DFT results

Calculations on PtIrNb$_6$ (Pm$\bar{3}$, cubic) with RPA@r2SCAN yield an enthalpy of mixing ΔH$_{mix}$ from the Pm$\bar{3}$n end members Nb$_3$Pt and Nb$_3$Ir of 0.320 meV atom⁻¹.